Computed values

Task: estimate the PBEsol on HSE06 geometries result for the La_Zr-Ta_Zr associate in monoclinic ZrO₂ (P2₁/c, No. 14) (charge -1, spin 1/2, about C1 symmetry, nucleus: Zr with 7 O at 2.05 to 2.27 Å, 3.41 Å from the atom with the most spin) (remark: not checked against measurements).
Answer: ⁹¹Zr quadrupole coupling constant C_Q -22.5 MHz

Task: estimate the PBEsol on r²SCAN geometries result for a recoiling N atom in Si2N2O (sinoite structure, axes c < b < a, bonded to 3 Si, 200-atom cell at 0 K, kicked along [0.71 -0.33 1], 32° from pointing at a bonded neighbour, on a line that passes 0.9 Å from the Si atom 1.4 Å ahead, one trajectory after a recoil of 29.7 eV) (remark: not checked against measurements).
Answer: excess potential energy ΔE_pot over the pristine lattice at the trajectory's highest-energy snapshot 20.23 eV

Q: What does PBEsol on r²SCAN geometries give for a recoil event initiated on the oxygen sublattice of Ga1 In1 O4 Zn1 (layered, Ga/Zn-ordered structure, axes b < a < c, bonded to 1 Ga and 3 In, 182-atom cell at 0 K, kicked about 3° off [010], 43° from pointing at a bonded neighbour, on a line that passes 0.2 Å from the O atom 3.3 Å ahead, one trajectory after a recoil of 15.7 eV) (remark: not checked against measurements; may depend on the k-points and the cell's size)?
A: The stored energy E_stored of the displacement damage after structural relaxation is 4.78 eV.

Task: estimate the DD-PBE0 on HSE06 geometries result for a silicon antisite on the carbon site neighboring a vanadium dopant on a silicon site in 4H-SiC (4H polytype, charge +2, spin 1/2, on the hexagonal site of C and the hexagonal site of Si, about Cs symmetry, nucleus: Si with 3 C at 1.77 to 1.92 Å and 1 V at 2.17 Å, 2.17 Å from the atom with the most spin, mean of 3 alike).
Answer: N↑ − N↓ in the atom's Voronoi cell 0.002 electrons